First-principles data

DFT-r2SCAN predicts that a regular Si-Si bond near the interface of SiO2 on Si(001) (model 3) (1.6 Å into the Si from interface 1, total charge 0, reaction: Si-Si + NH3 → Si-NH2 + H-Si) (remark: one path at one site in one model; not checked against measurements) has a reaction energy, ΔE of 1.07 eV.
HISS gives a near-interface Si dangling bond with three Si back-bonds at Al₂O₃/Si(001) (0.5 Å into the Si from interface 2, the lower (001) face of Si against Al2O3, total charge 0, reaction: Si-F + H2O → Si-OH + HF) (remark: one path at one site in one model; an end point may not be fully relaxed; the path dips below its end; not checked against measurements) a reaction energy, ΔE of 0.47 eV.
HISS predicts that a near-interface Si dangling bond with three Si back-bonds at HfO₂/Si(001) (0.7 Å into the Si from interface 2, the lower (001) face of Si against HfO2, total charge 0, reaction: Si-H + NH3 → Si-NH2 + H2) (remark: one path at one site in one model; an end point may not be fully relaxed; the products have a lower arrangement; not checked against measurements) has a reaction energy, ΔE of -0.06 eV.
LC-ωPBE predicts that an AsGaIn≡As• centre near the interface of Al₂O₃ on As-terminated In₀.₅Ga₀.₅As(001) (1.4 Å into the In0.5Ga0.5As from interface 2, the lower As-terminated (001) face of In0.5Ga0.5As against Al2O3, total charge 0, reaction: among the atoms of As• + H2S, a step that forms As-S) (remark: one path at one site in one model; the start was held apart, and is no minimum; not checked against measurements) has a reaction energy, ΔE of -0.18 eV.